Computed values

amorphous InGaZnO₄ with a low mass density of 5.24 g cm⁻³, O atom (of a hydroxyl; neighbours Zn at 1.97 Å (which has 5 O), In at 2.14 Å (6 O); H at 0.978 Å; 0.98 Å from the defect) at interstitial H (charge -1; as a hydroxyl; nearest metals Zn at 2.5 Å, In at 2.7 Å, In at 2.9 Å, Zn at 3.0 Å and In at 3.4 Å) | HSE06 on r²SCAN geometries (remark: such values missed their lab check; a learned potential made the glass; the structure isn't a minimum in HSE06; it may ionize in a larger cell; metals trap two of the electrons, and in HSE06 such forms are almost never as stable as charge +1; the sign means little, as η is near 1) | NQCC C_Q for ¹⁷O: 5.68 MHz | electric field gradient asymmetry parameter: 0.91